Simulation summary

hydroxylated monoclinic HfO$_{2}$($\bar{1}$11) with terminal and bridging OH densities of 2.3 and 2.3 nm⁻² respectively, band of the antisymmetric Ti-Cl stretch of Cl bonded to Hf and Ti (mixed with the antisymmetric Hf-O stretch of OH bonded to two Hf; one mode per cell) at the reacting site after the step O-H* + TiCl4 → O-TiCl3* + HCl, A$_{cell}$ = 1.3 nm² by DFT-PBEsol (remark: such values missed their lab check in r2SCAN+rVV10; the product may have lower forms; less sure, as it couples to atoms that were held) → vibrational frequency in the harmonic approximation 398 cm⁻¹
(101) surface of α-cristobalite SiO$_{2}$ with 4.9 Q³ silanols/nm², band of the O-H stretch of OH bonded to Hf (mixed with the O-H stretch of OH bonded to Hf and In; one mode per cell) at the reacting site after the step Hf-O-H* + InMe3 → Hf-O-InMe2* + CH4 (earlier: HfCl4 binds at O-H and loses Cl as HCl, then H2O replaces the grafted group's Cl with OH, releasing HCl (three times)), A$_{cell}$ = 1.6 nm² by r2SCAN+rVV10 (remark: such values missed their lab check in r2SCAN+rVV10; the product may have lower forms) → vibrational frequency in the harmonic approximation 3856 cm⁻¹, Morse-corrected vibrational frequency 3670 cm⁻¹, harmonic freq. (deuterated, H → D) 2809 cm⁻¹
rocksalt AlN co-doped with 2.08% Ti on the cation sublattice and 2.08% C on the anion sublattice, zero pressure, one Al$_{47}$TiCN$_{47}$ SQS by HSE06 on r2SCAN+rVV10 geometries (remark: not checked against measurements) → valence band offset relative to the wurtzite phase (anion-aligned) 0.73 eV, E$_{CBM}$ − E$_{CBM}$(wurtzite), aligned at the anions -0.69 eV
freestanding (100)-oriented ZrO$_{2}$ thin film 6 cation layers thick, cut from the ferroelectric orthorhombic Pca2_1 phase, polar axis ∥ c, double-sided H$_{2}$O adsorption at 3 per 26 Å² per face by r2SCAN+rVV10 (remark: not checked against measurements; the bare film is only metastable; some molecules are loosely bound and turn easily; sensitive to the arrangement of H) → ionisation potential shift relative to the clean slab (measured from the bulk valence band maximum, averaged over the two faces) -1.23 eV
α-aluminum oxide, substitutional Cr impurity at the Al site (CrAl), charge +2, spin 1/2, about C1 symmetry, nucleus: O with 1 Cr at 1.82 Å and 3 Al at 1.92 to 2.07 Å, 1.82 Å from the atom with the most spin by DFT-HSE06 (remark: the sign means little, as η is near 1) → ¹⁷O C$_{Q}$ 3.99 MHz, η$_{Q}$ 0.93
pristine (100) facet of MgO, one impact of a neutral 25 eV H atom, incident along the normal, aimed at a point 0.1 Å from the highest Mg atom, on a line that passes 0.10 Å from Mg at the top and 0.09 Å from O 2.1 Å below the top, slab at 0 K, depths below the host's highest atom, negative above it by r2SCAN molecular dynamics (remark: the pseudopotentials make the closest collision's repulsion too high; one trajectory, not a mean) → projectile kinetic energy E$_{k}$ at time 5.6 fs 17.49 eV, projectile kinetic energy E$_{k}$ at time 6.6 fs 21.57 eV, projectile kinetic energy E$_{k}$ at time 7.6 fs 21.75 eV, projectile kinetic energy E$_{k}$ at time 8.5 fs 21.69 eV, projectile kinetic energy E$_{k}$ at time 9.5 fs 21.65 eV
clean W(110), N atom (in CH3N; bonded to C, and to 3 W of the surface) of the adsorbed product of the step NMe2* → NMe* + CH3* (earlier: NMe2 is adsorbed alone), surface concentration Γ = 0.88 nm⁻² by r2SCAN+rVV10 (remark: the product may have lower forms) → N-C bond distance 1.47 Å, smallest r(N–W) to a substrate atom 2.09 Å, max. N-W bond length (adsorbate-substrate) 2.11 Å, perpendicular height above the outermost heavy atom of the adsorbate-free substrate 1.3 Å
(0001)-oriented β-Si$_{3}$N$_{4}$ with 6.0 NH$_{2}$ and 6.0 NH surface species per nm², band of the bend of CH bonded to two C (mixed with the skeletal bend at C bonded to two C and Si; the 8th highest in wavenumber of 9 such; one mode per cell) at the reacting site after the step N-H* + SiPh(OMe)3 → N-SiPh(OMe)2* + MeOH, A$_{cell}$ = 1.5 nm² by DFT-PBEsol (remark: not checked against measurements; the product may have lower forms) → IR intensity per cell with the field normal to the surface 7.3 km/mol
a free-standing (001) film of 6 cation layers cut from polar orthorhombic (Pca21) Hf0.5Zr0.5O2, polar axis c, Hf and Zr in alternate planes, with 1 HCl taken up on each face per 26 Å² cell, faces named by its polarization as cut by PBEsol on r2SCAN+rVV10 geometries (remark: not checked against measurements; the film left that phase as it relaxed, and what it became depends on the search; rough, as the bare film leaves this phase) → total-energy change on adsorption per HCl added to the pristine slab (negative if stabilizing) -1.896 eV
3C-silicon carbide (space group F$\bar{4}$3m), C monovacancy adjacent to a substitutional B impurity at the C site (VC–BC), 3C polytype, charge 0, spin 1/2, about Cs symmetry, nucleus: B with 4 Si at 1.92 to 1.97 Å, part of the defect, 4.62 Å from the atom with the most spin by r2SCAN on HSE06 geometries (remark: in a test radical the isotropic part was over 25% off the all-electron value) → isotropic component of the boron-11 hyperfine interaction -1.85 MHz, b(¹¹B) (A∥ = a + 2b) 0.77 MHz
bare β-Ga2O3(010), C atom (bonded to 3 H and Si; C-Si 1.88 Å) of intact adsorbed SiMe2(NMe2)2, coverage 0.73 per nm² by r2SCAN on r2SCAN+rVV10 geometries (remark: the surface is metastable, as it has a lower form; at best metastable, as a reacted form is lower) → net Bader charge of the carbon atom in the ground state -0.73 e, q$_{Bader}$(C) with the core hole (hole charge included) -1.40 e, adsorbate Bader electron gain in the core-hole state (overstates charge transfer) 0.15
Ni(111) + 1.2 I nm⁻² (terrace), etch step *Ni + *I → NiI(g) (the Ni is an adatom, and takes I from the terrace), A = 0.83 nm² per surface cell by transition-state theory on r2SCAN+rVV10 (remark: not checked against measurements; the products lie above the transition state) → log10 k for crossing the barrier at 25 °C (k in s⁻¹) 10.6, log10 k for crossing the barrier at 250 °C (k in s⁻¹) 11.4, log10 k for crossing the barrier at 600 °C (k in s⁻¹) 11.9
sublimation In2(C7H16NO)2(tBu)4(s) → In2(C7H16NO)2(tBu)4(g) (C7H16NO has SMILES CC(C)(C)NCCC[O-]), hypothetical C2/c molecular crystal with the packing of its Ga counterpart, primitive cell with Z = 4, disorder represented by an ordered model by r2SCAN-D4//rev-vdW-DF2 (remark: the same calculation in rev-vdW-DF2 missed its lab check on differences between like compounds) → ΔE$_{sub}$ (static, no vibrations) 149.7 kJ mol⁻¹, approximate solid-to-gas enthalpy change at 298 K (static energy change − 2RT) 144.8 kJ mol⁻¹, D4 dispersion correction to the static sublimation energy 109.5 kJ mol⁻¹
SiF/Ir(100) adsorption system by RPBE//rev-vdW-DF2 (remark: the same calculation in rev-vdW-DF2 missed its lab check) → ΔE$_{f}$ (vs. HF(g), SiH$_{4}$(g), H$_{2}$(g)) -3.66 eV
perovskite-phase SrZrO$_{3}$ with Sr and O vacancies (1 and 1, respectively, per 8 formula units), configuration: lowest-energy found, stress: none, space group: Pm by r2SCAN+rVV10 (remark: not checked against measurements) → mean bond distance around Sr 2.670 Å, shortest bond distance involving strontium 2.493 Å, effective coordination number (ECoN) of Sr 7.9, maximum displacement of strontium atoms from their ideal sites 0.30 Å, mean bond distance around Zr 2.080 Å, shortest bond distance involving zirconium 1.972 Å
solid Zr(C15H28N3)(NMe2)3 (C15H28N3 has SMILES CN(C)C(=NC1CCCCC1)[N-]C1CCCCC1), molecular solid, P21/c, 4 f.u. per primitive cell, assumed isostructural with the titanium analogue by r2SCAN-D4//rev-vdW-DF2 (remark: the same calculation in rev-vdW-DF2 missed its lab check on differences between like compounds) → ΔE$_{sub}$ (static, no vibrations) 126.5 kJ mol⁻¹, approximate solid-to-gas enthalpy change at 298 K (static energy change − 2RT) 121.6 kJ mol⁻¹, D4 dispersion correction to the static sublimation energy 90.4 kJ mol⁻¹
NbC (space group Fm-3m), Zn migration by the interstitial mechanism by DFT-r2SCAN (remark: not checked against measurements) → E$_{m}$ (3D) 2.20 eV, transition-state solution energy of Zn, highest saddle, vs. elemental bulk Zn 9.09 eV
bare Mo(110), surface Mo atom (bonded to 10 Mo, and to F of the adsorbate; 0.1 Å above the adsorbate-free surface's top heavy atom) beside intact adsorbed SiMe3F, coverage 0.89 per nm² by r2SCAN ΔSCF on r2SCAN+rVV10 geometries (remark: its lab check passed, but had no case like this; at best metastable, as a reacted form is lower) → binding energy of the Mo 3d5/2 photoemission line (zero at the Fermi level, calibrated using one measured line) 227.84 eV, Mo 3d5/2 BE shift from the substrate signal -0.05 eV, initial-state term of ΔE$_{B}$(Mo 3d5/2) relative to the substrate line 0.10 eV, core-hole screening contribution to the Mo 3d5/2 BE shift relative to the substrate signal -0.15 eV
Si0.5Ge0.5(100), with OH on each dimer's Si and H on its Ge, on alternate sides of the row, band of the antisymmetric Hf-N stretch of N bonded to two C and Hf (mixed with the rock of CH3 bonded to N; symmetric N-C stretch of CH3 bonded to N; 2 modes per cell) at the reacting site after the step O-H* + Hf(NMe2)4 → O-Hf(NMe2)3* + HNMe2, 1.2 nm² cell by rev-vdW-DF2 (remark: one random arrangement of the alloy; the product may have lower forms) → avg. bond length (stretching bonds) 2.030 Å
a-InGaO (In:Ga = 1:5), Ga atom (bonded to 5 O at 1.85 to 2.00 Å), melt-quench model no. 8, without defects by r2SCAN with semicore states (remark: such values missed their lab check; a learned potential made the glass) → nuclear quadrupole coupling constant C_Q of ⁷¹Ga 13.9 MHz
indium vacancy (V_In) close to the interface between amorphous HfO$_{2}$ and amorphous In$_{2}$O$_{3}$, 3.0 Å into the a-In$_{2}$O$_{3}$ from interface 1 by HISS (remark: one site in one model; includes a wider rearrangement of the stack; the same calculation in HSE06 missed its lab check) → ε(+3/+1) − E$_{VBM}$, a-In$_{2}$O$_{3}$ 1.28 eV, ε(+1/-1) − E$_{VBM}$, a-In$_{2}$O$_{3}$ 1.93 eV
Wulff-shaped particle of brookite (Pbca) TiO2, at a water chemical potential of -1.0 eV relative to the isolated molecule at 0 K, considering bulk and surface energies only by r2SCAN+rVV10 (remark: this method missed its lab check; probably wrong, as the bulk phases come out in the wrong order) → equivalent sphere diameter above which it is more stable than the rutile (P42/mnm) phase (at that phase's density) 5.6 nm
clean Ru(0001), one impact of a neutral 75 eV Ar atom, perpendicular impact on a slab at 0 K, lateral offsets of 0.77 Å from an uppermost Ru and 1.30 Å from Ru lying 2.0 Å below the top, depth positive below the highest host atom by r2SCAN molecular dynamics (remark: one trajectory, not a mean) → slab kinetic energy at 0.7 fs 0.00 eV, slab kinetic energy at 4.1 fs 0.00 eV, slab kinetic energy at 7.5 fs 0.00 eV, slab kinetic energy at 10.9 fs 0.00 eV, slab kinetic energy at 14.5 fs 0.15 eV, slab kinetic energy at 17.7 fs 5.21 eV
elementary step *CH$_{3}$OH → *CH$_{3}$O + *H on Rh(111) in the presence of 1.9 adsorbed MeCp per nm², lateral cell area: 1.57 nm² by r2SCAN+rVV10//rev-vdW-DF2 (remark: the same calculation in rev-vdW-DF2 missed its lab check on clean surfaces' barriers; any barrier to entering the layer is left out; the slab's lower magnetic state isn't used) → TS energy vs. gas-phase reactant -0.03 eV